Boltzmann equation in r²SCAN, with N's mass set to 1 predicts that spinel zirconium(IV) nitride (temperature: 300, mass of: N, mass: 1.0) has an average lattice thermal conductivity at 300 K (BTE, r2SCAN) with the atomic mass of one element changed of 15.08 W/(m·K), a maximum directional κL at 300 K from the r2SCAN phonon Boltzmann transport equation with one element's mass modified of 15.08 W/(m·K), a minimum over directions of the lattice thermal conductivity κl at 300 K from r2SCAN Boltzmann transport with mass substitution on one element of 15.08 W/(m·K), a lattice thermal conductivity anisotropy κ_max/κ_min at 300 K with one element's mass changed (BTE, r2SCAN) of 1.00, a κ_lat (avg., isotopically pure, 300 K, r2SCAN-BTE, mass of one element modified) of 15.60 W/(m·K) and a mean phonon Γ/ω at 300 K (r2SCAN BTE, atomic mass of one species altered) of 0.96 %.

Boltzmann equation in r²SCAN, with Mn's mass set to 47.9 gives MnGe3O8 (space group Cmmm) (temperature: 300, mass of: Mn, mass: 47.9) (remark: without scattering by spins) an average lattice thermal conductivity at 300 K (BTE, r2SCAN) with the atomic mass of one element changed of 38.75 W/(m·K), a maximum directional κL at 300 K from the r2SCAN phonon Boltzmann transport equation with one element's mass modified of 49.27 W/(m·K), a minimum over directions of the lattice thermal conductivity κl at 300 K from r2SCAN Boltzmann transport with mass substitution on one element of 31.70 W/(m·K), a lattice thermal conductivity anisotropy κ_max/κ_min at 300 K with one element's mass changed (BTE, r2SCAN) of 1.55, a κ_lat (avg., isotopically pure, 300 K, r2SCAN-BTE, mass of one element modified) of 40.44 W/(m·K) and a lattice thermal conductivity along the a axis at 300 K from the Boltzmann transport equation in r2SCAN with the atomic mass of one element changed of 35.28 W/(m·K).

Boltzmann equation in r²SCAN, with Be's mass set to 40.1 gives Be2Si5N8 (space group Pmn2_1) (temperature: 300, mass of: Be, mass: 40.1) an average lattice thermal conductivity at 300 K (BTE, r2SCAN) with the atomic mass of one element changed of 72.10 W/(m·K), a maximum directional κL at 300 K from the r2SCAN phonon Boltzmann transport equation with one element's mass modified of 87.06 W/(m·K), a minimum over directions of the lattice thermal conductivity κl at 300 K from r2SCAN Boltzmann transport with mass substitution on one element of 51.37 W/(m·K), a lattice thermal conductivity anisotropy κ_max/κ_min at 300 K with one element's mass changed (BTE, r2SCAN) of 1.69, a κ_lat (avg., isotopically pure, 300 K, r2SCAN-BTE, mass of one element modified) of 72.87 W/(m·K) and a mean phonon Γ/ω at 300 K (r2SCAN BTE, atomic mass of one species altered) of 0.45 %.

Boltzmann equation in r²SCAN, with Pt's mass set to 118.7 predicts that SnPt3O8 (space group P2/m) (temperature: 300, mass of: Pt, mass: 118.7) has an average lattice thermal conductivity at 300 K (BTE, r2SCAN) with the atomic mass of one element changed of 38.41 W/(m·K), a maximum directional κL at 300 K from the r2SCAN phonon Boltzmann transport equation with one element's mass modified of 46.96 W/(m·K), a minimum over directions of the lattice thermal conductivity κl at 300 K from r2SCAN Boltzmann transport with mass substitution on one element of 33.00 W/(m·K), a lattice thermal conductivity anisotropy κ_max/κ_min at 300 K with one element's mass changed (BTE, r2SCAN) of 1.42, a κ_lat (avg., isotopically pure, 300 K, r2SCAN-BTE, mass of one element modified) of 39.24 W/(m·K) and a mean phonon Γ/ω at 300 K (r2SCAN BTE, atomic mass of one species altered) of 0.52 %.

Boltzmann equation in r²SCAN+rVV10, with Ge's mass set to 32 predicts that GeOsS (space group Pmn21) (temperature: 300, mass of: Ge, mass: 32.0) has an average lattice thermal conductivity at 300 K (BTE, r2SCAN) with the atomic mass of one element changed of 29.14 W/(m·K), a maximum directional κL at 300 K from the r2SCAN phonon Boltzmann transport equation with one element's mass modified of 31.90 W/(m·K), a minimum over directions of the lattice thermal conductivity κl at 300 K from r2SCAN Boltzmann transport with mass substitution on one element of 27.51 W/(m·K), a lattice thermal conductivity anisotropy κ_max/κ_min at 300 K with one element's mass changed (BTE, r2SCAN) of 1.16, a κ_lat (avg., isotopically pure, 300 K, r2SCAN-BTE, mass of one element modified) of 30.39 W/(m·K) and a mean phonon Γ/ω at 300 K (r2SCAN BTE, atomic mass of one species altered) of 0.40 %.

Boltzmann equation in r²SCAN, with Mg's mass set to 54.9 predicts that Mg2MnC3N6 (space group P-3m1) (temperature: 300, mass of: Mg, mass: 54.9) (remark: without scattering by spins) has an average lattice thermal conductivity at 300 K (BTE, r2SCAN) with the atomic mass of one element changed of 10.60 W/(m·K), a maximum directional κL at 300 K from the r2SCAN phonon Boltzmann transport equation with one element's mass modified of 10.98 W/(m·K), a minimum over directions of the lattice thermal conductivity κl at 300 K from r2SCAN Boltzmann transport with mass substitution on one element of 9.84 W/(m·K), a lattice thermal conductivity anisotropy κ_max/κ_min at 300 K with one element's mass changed (BTE, r2SCAN) of 1.12, a κ_lat (avg., isotopically pure, 300 K, r2SCAN-BTE, mass of one element modified) of 10.79 W/(m·K) and a lattice thermal conductivity along the a axis at 300 K from the Boltzmann transport equation in r2SCAN with the atomic mass of one element changed of 10.98 W/(m·K).

Boltzmann equation in r²SCAN+rVV10, with Mo's mass set to 183.8 predicts that molybdenum sulfide selenide (MoSeS) (space group P-3m1) (temperature: 300, mass of: Mo, mass: 183.8) has an average lattice thermal conductivity at 300 K (BTE, r2SCAN) with the atomic mass of one element changed of 42.73 W/(m·K), a maximum directional κL at 300 K from the r2SCAN phonon Boltzmann transport equation with one element's mass modified of 63.60 W/(m·K), a minimum over directions of the lattice thermal conductivity κl at 300 K from r2SCAN Boltzmann transport with mass substitution on one element of 1.01 W/(m·K), a lattice thermal conductivity anisotropy κ_max/κ_min at 300 K with one element's mass changed (BTE, r2SCAN) of 63.23, a κ_lat (avg., isotopically pure, 300 K, r2SCAN-BTE, mass of one element modified) of 66.07 W/(m·K) and a mean phonon Γ/ω at 300 K (r2SCAN BTE, atomic mass of one species altered) of 0.20 %.

Boltzmann equation in r²SCAN, with N's mass set to 31 predicts that GaBeNS (space group P3m1) (temperature: 300, grain: 20, mass of: N, mass: 31.0) has an average lattice thermal conductivity at 300 K (BTE, r2SCAN) with the atomic mass of one element changed of 49.44 W/(m·K), a maximum directional κL at 300 K from the r2SCAN phonon Boltzmann transport equation with one element's mass modified of 63.55 W/(m·K), a minimum over directions of the lattice thermal conductivity κl at 300 K from r2SCAN Boltzmann transport with mass substitution on one element of 21.22 W/(m·K), a lattice thermal conductivity anisotropy κ_max/κ_min at 300 K with one element's mass changed (BTE, r2SCAN) of 2.99, a κ_lat (avg., isotopically pure, 300 K, r2SCAN-BTE, mass of one element modified) of 51.53 W/(m·K) and a mean phonon Γ/ω at 300 K (r2SCAN BTE, atomic mass of one species altered) of 0.38 %.

Boltzmann equation in r²SCAN, with Nb's mass set to 50.9 predicts that ordered CeTa1.5Nb1.5S6 (space group R32) (temperature: 300, mass of: Nb, mass: 50.9) (remark: without scattering by spins) has an average lattice thermal conductivity at 300 K (BTE, r2SCAN) with the atomic mass of one element changed of 10.55 W/(m·K), a maximum directional κL at 300 K from the r2SCAN phonon Boltzmann transport equation with one element's mass modified of 14.02 W/(m·K), a minimum over directions of the lattice thermal conductivity κl at 300 K from r2SCAN Boltzmann transport with mass substitution on one element of 3.61 W/(m·K), a lattice thermal conductivity anisotropy κ_max/κ_min at 300 K with one element's mass changed (BTE, r2SCAN) of 3.88, a κ_lat (avg., isotopically pure, 300 K, r2SCAN-BTE, mass of one element modified) of 10.76 W/(m·K) and a lattice thermal conductivity along the a axis at 300 K from the Boltzmann transport equation in r2SCAN with the atomic mass of one element changed of 14.02 W/(m·K).

Boltzmann equation in r²SCAN, with Li's mass set to 9.6 gives CuLiTe (space group F-43m) (temperature: 300, mass of: Li, mass: 9.6) an average lattice thermal conductivity at 300 K (BTE, r2SCAN) with the atomic mass of one element changed of 4.43 W/(m·K), a maximum directional κL at 300 K from the r2SCAN phonon Boltzmann transport equation with one element's mass modified of 4.43 W/(m·K), a minimum over directions of the lattice thermal conductivity κl at 300 K from r2SCAN Boltzmann transport with mass substitution on one element of 4.43 W/(m·K), a lattice thermal conductivity anisotropy κ_max/κ_min at 300 K with one element's mass changed (BTE, r2SCAN) of 1.00, a κ_lat (avg., isotopically pure, 300 K, r2SCAN-BTE, mass of one element modified) of 4.50 W/(m·K) and a mean phonon Γ/ω at 300 K (r2SCAN BTE, atomic mass of one species altered) of 2.37 %.

Boltzmann equation in r²SCAN, with O's mass set to 4 predicts that cubic barium stannate (temperature: 300, grain: 20, mass of: O, mass: 4.0) has an average lattice thermal conductivity at 300 K (BTE, r2SCAN) with the atomic mass of one element changed of 14.60 W/(m·K), a maximum directional κL at 300 K from the r2SCAN phonon Boltzmann transport equation with one element's mass modified of 14.60 W/(m·K), a minimum over directions of the lattice thermal conductivity κl at 300 K from r2SCAN Boltzmann transport with mass substitution on one element of 14.60 W/(m·K), a lattice thermal conductivity anisotropy κ_max/κ_min at 300 K with one element's mass changed (BTE, r2SCAN) of 1.00, a κ_lat (avg., isotopically pure, 300 K, r2SCAN-BTE, mass of one element modified) of 15.32 W/(m·K) and a mean phonon Γ/ω at 300 K (r2SCAN BTE, atomic mass of one species altered) of 2.11 %.

Boltzmann equation in r²SCAN, with Mg's mass set to 6 gives Ni3MgO7 (space group P-1) (temperature: 300, mass of: Mg, mass: 6.0) an average lattice thermal conductivity at 300 K (BTE, r2SCAN) with the atomic mass of one element changed of 42.49 W/(m·K), a maximum directional κL at 300 K from the r2SCAN phonon Boltzmann transport equation with one element's mass modified of 64.98 W/(m·K), a minimum over directions of the lattice thermal conductivity κl at 300 K from r2SCAN Boltzmann transport with mass substitution on one element of 4.24 W/(m·K), a lattice thermal conductivity anisotropy κ_max/κ_min at 300 K with one element's mass changed (BTE, r2SCAN) of 15.32, a κ_lat (avg., isotopically pure, 300 K, r2SCAN-BTE, mass of one element modified) of 44.41 W/(m·K) and a mean phonon Γ/ω at 300 K (r2SCAN BTE, atomic mass of one species altered) of 0.68 %.

Boltzmann equation in r²SCAN, with Lu's mass set to 52 predicts that CrBeLuO4 (space group Pnma) (temperature: 300, mass of: Lu, mass: 52.0) (remark: without scattering by spins) has an average lattice thermal conductivity at 300 K (BTE, r2SCAN) with the atomic mass of one element changed of 21.74 W/(m·K), a maximum directional κL at 300 K from the r2SCAN phonon Boltzmann transport equation with one element's mass modified of 25.89 W/(m·K), a minimum over directions of the lattice thermal conductivity κl at 300 K from r2SCAN Boltzmann transport with mass substitution on one element of 16.30 W/(m·K), a lattice thermal conductivity anisotropy κ_max/κ_min at 300 K with one element's mass changed (BTE, r2SCAN) of 1.59, a κ_lat (avg., isotopically pure, 300 K, r2SCAN-BTE, mass of one element modified) of 21.89 W/(m·K) and a lattice thermal conductivity along the a axis at 300 K from the Boltzmann transport equation in r2SCAN with the atomic mass of one element changed of 23.04 W/(m·K).

Boltzmann equation in r²SCAN, with Mg's mass set to 65.4 gives zinc-blende MgSe (space group F-43m) (temperature: 300, mass of: Mg, mass: 65.4) an average lattice thermal conductivity at 300 K (BTE, r2SCAN) with the atomic mass of one element changed of 17.87 W/(m·K), a maximum directional κL at 300 K from the r2SCAN phonon Boltzmann transport equation with one element's mass modified of 17.87 W/(m·K), a minimum over directions of the lattice thermal conductivity κl at 300 K from r2SCAN Boltzmann transport with mass substitution on one element of 17.87 W/(m·K), a lattice thermal conductivity anisotropy κ_max/κ_min at 300 K with one element's mass changed (BTE, r2SCAN) of 1.00, a κ_lat (avg., isotopically pure, 300 K, r2SCAN-BTE, mass of one element modified) of 19.05 W/(m·K) and a mean phonon Γ/ω at 300 K (r2SCAN BTE, atomic mass of one species altered) of 0.83 %.

Boltzmann equation in r²SCAN, with Hg's mass set to 112.4 predicts that ordered Hg0.5Zn0.5Te (space group R3m) (temperature: 300, mass of: Hg, mass: 112.4) has an average lattice thermal conductivity at 300 K (BTE, r2SCAN) with the atomic mass of one element changed of 1.97 W/(m·K), a maximum directional κL at 300 K from the r2SCAN phonon Boltzmann transport equation with one element's mass modified of 2.06 W/(m·K), a minimum over directions of the lattice thermal conductivity κl at 300 K from r2SCAN Boltzmann transport with mass substitution on one element of 1.80 W/(m·K), a lattice thermal conductivity anisotropy κ_max/κ_min at 300 K with one element's mass changed (BTE, r2SCAN) of 1.15, a κ_lat (avg., isotopically pure, 300 K, r2SCAN-BTE, mass of one element modified) of 1.99 W/(m·K) and a mean phonon Γ/ω at 300 K (r2SCAN BTE, atomic mass of one species altered) of 4.49 %.

Boltzmann equation in r²SCAN+rVV10, with K's mass set to 132.9 predicts that TlK2AsTe3 (space group P2_13) (temperature: 300, mass of: K, mass: 132.9) has an average lattice thermal conductivity at 300 K (BTE, r2SCAN) with the atomic mass of one element changed of 0.31 W/(m·K), a maximum directional κL at 300 K from the r2SCAN phonon Boltzmann transport equation with one element's mass modified of 0.31 W/(m·K), a minimum over directions of the lattice thermal conductivity κl at 300 K from r2SCAN Boltzmann transport with mass substitution on one element of 0.31 W/(m·K), a lattice thermal conductivity anisotropy κ_max/κ_min at 300 K with one element's mass changed (BTE, r2SCAN) of 1.00, a κ_lat (avg., isotopically pure, 300 K, r2SCAN-BTE, mass of one element modified) of 0.31 W/(m·K) and a mean phonon Γ/ω at 300 K (r2SCAN BTE, atomic mass of one species altered) of 5.00 %.

Boltzmann equation in r²SCAN, with Be's mass set to 24.3 predicts that BeRuSi (space group Fdd2) (temperature: 300, mass of: Be, mass: 24.3) has an average lattice thermal conductivity at 300 K (BTE, r2SCAN) with the atomic mass of one element changed of 19.22 W/(m·K), a maximum directional κL at 300 K from the r2SCAN phonon Boltzmann transport equation with one element's mass modified of 21.57 W/(m·K), a minimum over directions of the lattice thermal conductivity κl at 300 K from r2SCAN Boltzmann transport with mass substitution on one element of 16.98 W/(m·K), a lattice thermal conductivity anisotropy κ_max/κ_min at 300 K with one element's mass changed (BTE, r2SCAN) of 1.27, a κ_lat (avg., isotopically pure, 300 K, r2SCAN-BTE, mass of one element modified) of 20.21 W/(m·K) and a mean phonon Γ/ω at 300 K (r2SCAN BTE, atomic mass of one species altered) of 0.58 %.

Boltzmann equation in r²SCAN, with Pt's mass set to 48 predicts that TiPt2O6 (space group P4_2/mnm) (temperature: 300, mass of: Pt, mass: 48.0) has an average lattice thermal conductivity at 300 K (BTE, r2SCAN) with the atomic mass of one element changed of 29.05 W/(m·K), a maximum directional κL at 300 K from the r2SCAN phonon Boltzmann transport equation with one element's mass modified of 32.57 W/(m·K), a minimum over directions of the lattice thermal conductivity κl at 300 K from r2SCAN Boltzmann transport with mass substitution on one element of 27.29 W/(m·K), a lattice thermal conductivity anisotropy κ_max/κ_min at 300 K with one element's mass changed (BTE, r2SCAN) of 1.19, a κ_lat (avg., isotopically pure, 300 K, r2SCAN-BTE, mass of one element modified) of 29.44 W/(m·K) and a mean phonon Γ/ω at 300 K (r2SCAN BTE, atomic mass of one species altered) of 0.79 %.

Boltzmann equation in r²SCAN+rVV10, with Ge's mass set to 114.8 gives In2CdGeN4 (space group I-42m) (temperature: 300, grain: 20, mass of: Ge, mass: 114.8) an average lattice thermal conductivity at 300 K (BTE, r2SCAN) with the atomic mass of one element changed of 39.62 W/(m·K), a maximum directional κL at 300 K from the r2SCAN phonon Boltzmann transport equation with one element's mass modified of 40.36 W/(m·K), a minimum over directions of the lattice thermal conductivity κl at 300 K from r2SCAN Boltzmann transport with mass substitution on one element of 38.14 W/(m·K), a lattice thermal conductivity anisotropy κ_max/κ_min at 300 K with one element's mass changed (BTE, r2SCAN) of 1.06, a κ_lat (avg., isotopically pure, 300 K, r2SCAN-BTE, mass of one element modified) of 41.83 W/(m·K) and a mean phonon Γ/ω at 300 K (r2SCAN BTE, atomic mass of one species altered) of 0.40 %.

Boltzmann equation in r²SCAN, with Ra's mass set to 137.3 predicts that WYRaRbO6 (space group F-43m) (temperature: 300, mass of: Ra, mass: 137.3) has an average lattice thermal conductivity at 300 K (BTE, r2SCAN) with the atomic mass of one element changed of 6.35 W/(m·K), a maximum directional κL at 300 K from the r2SCAN phonon Boltzmann transport equation with one element's mass modified of 6.35 W/(m·K), a minimum over directions of the lattice thermal conductivity κl at 300 K from r2SCAN Boltzmann transport with mass substitution on one element of 6.35 W/(m·K), a lattice thermal conductivity anisotropy κ_max/κ_min at 300 K with one element's mass changed (BTE, r2SCAN) of 1.00, a κ_lat (avg., isotopically pure, 300 K, r2SCAN-BTE, mass of one element modified) of 6.39 W/(m·K) and a mean phonon Γ/ω at 300 K (r2SCAN BTE, atomic mass of one species altered) of 1.72 %.

Boltzmann equation in r²SCAN+rVV10, with Li's mass set to 23 predicts that LiScS2 (space group P3m1) (temperature: 300, grain: 20, mass of: Li, mass: 23.0) has an average lattice thermal conductivity at 300 K (BTE, r2SCAN) with the atomic mass of one element changed of 7.43 W/(m·K), a maximum directional κL at 300 K from the r2SCAN phonon Boltzmann transport equation with one element's mass modified of 9.22 W/(m·K), a minimum over directions of the lattice thermal conductivity κl at 300 K from r2SCAN Boltzmann transport with mass substitution on one element of 3.83 W/(m·K), a lattice thermal conductivity anisotropy κ_max/κ_min at 300 K with one element's mass changed (BTE, r2SCAN) of 2.41, a κ_lat (avg., isotopically pure, 300 K, r2SCAN-BTE, mass of one element modified) of 7.52 W/(m·K) and a mean phonon Γ/ω at 300 K (r2SCAN BTE, atomic mass of one species altered) of 2.06 %.

Boltzmann equation in r²SCAN+rVV10, with K's mass set to 132.9 gives Bi4SnK8 (space group Fd-3m) (temperature: 300, mass of: K, mass: 132.9) an average lattice thermal conductivity at 300 K (BTE, r2SCAN) with the atomic mass of one element changed of 0.47 W/(m·K), a maximum directional κL at 300 K from the r2SCAN phonon Boltzmann transport equation with one element's mass modified of 0.47 W/(m·K), a minimum over directions of the lattice thermal conductivity κl at 300 K from r2SCAN Boltzmann transport with mass substitution on one element of 0.47 W/(m·K), a lattice thermal conductivity anisotropy κ_max/κ_min at 300 K with one element's mass changed (BTE, r2SCAN) of 1.00, a κ_lat (avg., isotopically pure, 300 K, r2SCAN-BTE, mass of one element modified) of 0.47 W/(m·K) and a mean phonon Γ/ω at 300 K (r2SCAN BTE, atomic mass of one species altered) of 2.69 %.

Boltzmann equation in r²SCAN, with Ir's mass set to 300 gives IrVGe (space group F-43m) (temperature: 300, mass of: Ir, mass: 300.0) an average lattice thermal conductivity at 300 K (BTE, r2SCAN) with the atomic mass of one element changed of 30.16 W/(m·K), a maximum directional κL at 300 K from the r2SCAN phonon Boltzmann transport equation with one element's mass modified of 30.16 W/(m·K), a minimum over directions of the lattice thermal conductivity κl at 300 K from r2SCAN Boltzmann transport with mass substitution on one element of 30.16 W/(m·K), a lattice thermal conductivity anisotropy κ_max/κ_min at 300 K with one element's mass changed (BTE, r2SCAN) of 1.00, a κ_lat (avg., isotopically pure, 300 K, r2SCAN-BTE, mass of one element modified) of 30.75 W/(m·K) and a mean phonon Γ/ω at 300 K (r2SCAN BTE, atomic mass of one species altered) of 0.42 %.

Boltzmann equation in r²SCAN, with Hf's mass set to 18 gives zircon-type hafnium silicate (temperature: 300, mass of: Hf, mass: 18.0) an average lattice thermal conductivity at 300 K (BTE, r2SCAN) with the atomic mass of one element changed of 32.65 W/(m·K), a maximum directional κL at 300 K from the r2SCAN phonon Boltzmann transport equation with one element's mass modified of 35.69 W/(m·K), a minimum over directions of the lattice thermal conductivity κl at 300 K from r2SCAN Boltzmann transport with mass substitution on one element of 31.13 W/(m·K), a lattice thermal conductivity anisotropy κ_max/κ_min at 300 K with one element's mass changed (BTE, r2SCAN) of 1.15, a κ_lat (avg., isotopically pure, 300 K, r2SCAN-BTE, mass of one element modified) of 32.80 W/(m·K) and a mean phonon Γ/ω at 300 K (r2SCAN BTE, atomic mass of one species altered) of 0.85 %.

Boltzmann equation in r²SCAN, with Al's mass set to 58.9 predicts that magnesium aluminate spinel (temperature: 300, mass of: Al, mass: 58.9) has an average lattice thermal conductivity at 300 K (BTE, r2SCAN) with the atomic mass of one element changed of 30.47 W/(m·K), a maximum directional κL at 300 K from the r2SCAN phonon Boltzmann transport equation with one element's mass modified of 30.47 W/(m·K), a minimum over directions of the lattice thermal conductivity κl at 300 K from r2SCAN Boltzmann transport with mass substitution on one element of 30.47 W/(m·K), a lattice thermal conductivity anisotropy κ_max/κ_min at 300 K with one element's mass changed (BTE, r2SCAN) of 1.00, a κ_lat (avg., isotopically pure, 300 K, r2SCAN-BTE, mass of one element modified) of 30.66 W/(m·K) and a mean phonon Γ/ω at 300 K (r2SCAN BTE, atomic mass of one species altered) of 1.07 %.

Boltzmann equation in r²SCAN, with Au's mass set to 107.9 gives AuBeAgSiTe4 (space group I-4) (temperature: 300, mass of: Au, mass: 107.9) an average lattice thermal conductivity at 300 K (BTE, r2SCAN) with the atomic mass of one element changed of 0.66 W/(m·K), a maximum directional κL at 300 K from the r2SCAN phonon Boltzmann transport equation with one element's mass modified of 0.73 W/(m·K), a minimum over directions of the lattice thermal conductivity κl at 300 K from r2SCAN Boltzmann transport with mass substitution on one element of 0.54 W/(m·K), a lattice thermal conductivity anisotropy κ_max/κ_min at 300 K with one element's mass changed (BTE, r2SCAN) of 1.34, a κ_lat (avg., isotopically pure, 300 K, r2SCAN-BTE, mass of one element modified) of 0.67 W/(m·K) and a mean phonon Γ/ω at 300 K (r2SCAN BTE, atomic mass of one species altered) of 6.54 %.

Boltzmann equation in r²SCAN, with S's mass set to 79 gives IrPt3S8 (space group P2/m) (temperature: 300, mass of: S, mass: 79.0) an average lattice thermal conductivity at 300 K (BTE, r2SCAN) with the atomic mass of one element changed of 23.80 W/(m·K), a maximum directional κL at 300 K from the r2SCAN phonon Boltzmann transport equation with one element's mass modified of 49.08 W/(m·K), a minimum over directions of the lattice thermal conductivity κl at 300 K from r2SCAN Boltzmann transport with mass substitution on one element of 3.17 W/(m·K), a lattice thermal conductivity anisotropy κ_max/κ_min at 300 K with one element's mass changed (BTE, r2SCAN) of 15.47, a κ_lat (avg., isotopically pure, 300 K, r2SCAN-BTE, mass of one element modified) of 24.20 W/(m·K) and a mean phonon Γ/ω at 300 K (r2SCAN BTE, atomic mass of one species altered) of 0.29 %.

Boltzmann equation in r²SCAN, with As's mass set to 31 predicts that zircon-type YAsO4 (space group I41/amd) (temperature: 300, mass of: As, mass: 31.0) has an average lattice thermal conductivity at 300 K (BTE, r2SCAN) with the atomic mass of one element changed of 13.31 W/(m·K), a maximum directional κL at 300 K from the r2SCAN phonon Boltzmann transport equation with one element's mass modified of 16.29 W/(m·K), a minimum over directions of the lattice thermal conductivity κl at 300 K from r2SCAN Boltzmann transport with mass substitution on one element of 11.83 W/(m·K), a lattice thermal conductivity anisotropy κ_max/κ_min at 300 K with one element's mass changed (BTE, r2SCAN) of 1.38, a κ_lat (avg., isotopically pure, 300 K, r2SCAN-BTE, mass of one element modified) of 13.33 W/(m·K) and a mean phonon Γ/ω at 300 K (r2SCAN BTE, atomic mass of one species altered) of 1.38 %.